Calculated properties

Within r2SCAN, a V2Pd3(110) slab [I4/mmm] (3.8 Å film) is found to have a mean NN distance of 2.483 angstrom, a slab thickness d between the centres of the outermost atoms of 1.927 angstrom and a shortest interatomic distance of 2.417 angstrom.

The (111) surface of Cs2MnBr6 [Fm-3m] (12.2 Å film) was studied in HSE06, where its mean NN distance equals 2.763 angstrom, its slab thickness d between the centres of the outermost atoms equals 9.172 angstrom and its shortest interatomic distance equals 2.461 angstrom.